r2SCAN run on orthorhombic CsTa2WTeSe3S2 (space group Pmm2), (100) slab finished: E_ads(H) from r2SCAN = 0.67 eV
r2SCAN run on monoclinic CuNi40IrTe32 (space group Pm), (001) slab, slab: large finished: E_ads(H) from r2SCAN = -0.44 eV, E_ads(S) from r2SCAN = 0.50 eV, E_ads(H) − E_ads(S) (r2SCAN) = -0.93 eV
r2SCAN run on rhombohedral La2IrI2 (space group R-3m), (0001) slab finished: E_ads(H) from r2SCAN = -0.42 eV, energy of adsorption of CO (r²SCAN meta-GGA) = -0.03 eV, r2SCAN adsorption energy of H relative to that of CO = -0.40 eV
r2SCAN run on orthorhombic ScTaC2 (space group Pnma), (112) slab finished: E_ads(H) from r2SCAN = -1.04 eV, E_ads(Cl) from r2SCAN = -2.75 eV, E_ads(H) − E_ads(Cl) (r2SCAN) = 1.71 eV
r2SCAN run on hexagonal Mo8Pd4CN5 (space group P-6m2), (0001) slab, slab: large finished: E_ads(H) from r2SCAN = -0.37 eV, E_ads(S) from r2SCAN = -1.39 eV, E_ads(H) − E_ads(S) (r2SCAN) = 1.01 eV
r2SCAN run on tetragonal Cu5ZnSe4 (space group P-4), (001) slab, slab: large finished: E_ads(H) from r2SCAN = 0.32 eV, energy of adsorption of CO (r²SCAN meta-GGA) = -0.95 eV, r2SCAN adsorption energy of H relative to that of CO = 1.27 eV
r2SCAN run on trigonal Hf2Zn2N (space group P-3m1), (0001) slab, slab: large finished: E_ads(H) from r2SCAN = -0.53 eV
r2SCAN run on ScTiN2 (space group P4/nmm), slab: large finished: E_ads(H) from r2SCAN = 0.16 eV
r2SCAN run on monoclinic Sc2Zr3C3O3 (space group P21/m), (001) slab, slab: large finished: E_ads(H) from r2SCAN = -0.20 eV
r2SCAN run on γ-Cu9Ga4, (110) slab, slab: large finished: E_ads(H) from r2SCAN = -0.47 eV, E_ads(S) from r2SCAN = -1.68 eV, E_ads(H) − E_ads(S) (r2SCAN) = 1.21 eV
r2SCAN run on trigonal NbPd17Au7Zn11Al12 (space group P3m1), (0001) slab, slab: large finished: E_ads(H) from r2SCAN = -0.34 eV, E_ads(N) from r2SCAN = -1.30 eV, E_ads(H) − E_ads(N) (r2SCAN) = 0.96 eV
r2SCAN run on monoclinic Ni6CdZnB4 (space group Cm), (001) slab finished: E_ads(H) from r2SCAN = -0.36 eV, energy of adsorption of CH3 (r²SCAN meta-GGA) = 0.45 eV, r2SCAN adsorption energy of H relative to that of CH3 = -0.81 eV